DFT results

Calculations on ZrInS$_{2}$ (P6$_{3}$/mmc, hexagonal) with DFT (r2SCAN) yield a density of 4.73 g/cm³, an energy above competing phases of 51 meV/atom, a cohesive energy of 4.79 eV/atom and a states at Fermi level of 0.52 per eV per atom.

With r2SCAN, of the electrons alone, we obtain for Th$_{2}$SrN$_{2}$F$_{4}$ (P-3m1, trigonal) a refractive index of 1.968 and a birefringence of 0.270.